[HSE06 hybrid DFT] Bi₅TiNbWO₁₅ (C2, #5): calculated band gap = 3.11 eV